Simulation summary

DFT (r2SCAN) predicts that trigonal Ni-Ag-Zn-In compound Ni6Ag3Zn2In13 [P3m1] has a bulk modulus of 88 GPa.
r2SCAN+rVV10 predicts that hexagonal Ni8In4TaTe8 (nickel indium tantalum telluride) [P6_3/mmc] has a bulk modulus of 80 GPa.
r2SCAN+rVV10 gives monoclinic MgWN2 (magnesium tungsten nitride) [P2_1/m] a bulk modulus of 251 GPa.
DFT (r2SCAN) gives SrLaHfIrO6 [Pc] a bulk modulus of 188 GPa.
DFT (r2SCAN) gives tetragonal ordered Mg1.5Cd0.5ZnAs2 [P4_2mc] a bulk modulus of 56 GPa.
DFT (r2SCAN) predicts that rhombohedral Sr-Ir-Be compound Sr2IrBe [R3m] has a bulk modulus of 28 GPa.
r2SCAN+D4 gives trigonal AlTa4Se9 (aluminum tantalum selenide) [P3m1] a bulk modulus of 29 GPa.
DFT (r2SCAN) predicts that trigonal In2Hf3S6 (indium hafnium sulfide) [P-31m] has a bulk modulus of 40 GPa.
DFT (r2SCAN) predicts that tetragonal SrLa9Al2N8 (strontium lanthanum aluminum nitride) [P4mm] has a bulk modulus of 86 GPa.
DFT (r2SCAN) predicts that monoclinic TlCd2O2(BO3) [P2/m] has a bulk modulus of 133 GPa.
DFT (r2SCAN) gives orthorhombic Ta11TcGe24 (tantalum technetium germanide) [Pmmm] a bulk modulus of 164 GPa.
DFT (r2SCAN) gives monoclinic Ag2HfO3 (silver hafnium oxide) [C2/m] a bulk modulus of 117 GPa.
r2SCAN+rVV10 gives Sr3In2O5Cl2 [Cmc21] a bulk modulus of 85 GPa.
DFT (r2SCAN) predicts that tetragonal Pt-Zn-Al compound Pt9ZnAl17 [I-4m2] has a bulk modulus of 140 GPa.
r2SCAN+rVV10 predicts that monoclinic Ba8Fe3GaS16 (barium iron gallium sulfide) [Pm] has a bulk modulus of 43 GPa.
DFT (r2SCAN) gives cubic TiTcSb (titanium technetium antimonide) [F-43m] a bulk modulus of 140 GPa.
DFT (r2SCAN) gives tetragonal Mn7Ge2Si [I4/mmm] a bulk modulus of 114 GPa.
DFT (r2SCAN) predicts that tetragonal BaAu2O2 (barium gold oxide) [I4_1/amd] has a bulk modulus of 70 GPa.
r2SCAN+rVV10 predicts that PbZn4SnO4 [P1] has a bulk modulus of 76 GPa.
DFT (r2SCAN) gives trigonal AlSiC2 [P-3m1] a bulk modulus of 198 GPa.
DFT (r2SCAN) gives cubic Sr4Al6O13 (strontium aluminum oxide) [I-43m] a bulk modulus of 93 GPa.
DFT (r2SCAN) gives trigonal Li8Ti18N27 (lithium titanium nitride) [P-31m] a bulk modulus of 159 GPa.
DFT (r2SCAN) gives orthorhombic Pd-Bi compound PdBi3 [Ccce] a bulk modulus of 64 GPa.
DFT (r2SCAN) gives monoclinic Cu2AlS3 (copper aluminum sulfide) [Cc] a bulk modulus of 87 GPa.
r2SCAN+rVV10 predicts that monoclinic ZnAl2Te2Se2 [C2] has a bulk modulus of 42 GPa.
DFT (r2SCAN) predicts that hexagonal Ta3V2Si3C [P6_3/mcm] has a bulk modulus of 226 GPa.
r2SCAN+D4 predicts that triclinic GaGeH3CO3 [P-1] has a bulk modulus of 15 GPa.
r2SCAN+rVV10 predicts that trigonal Sc3C2Cl [P-3m1] has a bulk modulus of 112 GPa.
DFT (PBEsol) predicts that hexagonal Ti2VC3 (titanium vanadium carbide) [P6_3/mmc] has a bulk modulus of 287 GPa.
DFT (r2SCAN) gives Ti5CN3 [R-3m] a bulk modulus of 253 GPa.
DFT (r2SCAN) gives monoclinic Ti7O13 (titanium oxide) [C2/m] a bulk modulus of 185 GPa.
DFT (r2SCAN) gives tetragonal Mg-Ni-Al compound Mg3Ni3Al2 [P4/mmm] a bulk modulus of 83 GPa.